A Se<sub>Ta</sub><sup>×</sup> center in Hf2 S4 Se2 Ta1 (P3m1, no. 156) (36-site supercell) was studied in HSEsol, where its density of states within about 0.4 eV of the Fermi level equals 0.172 states/eV per atom.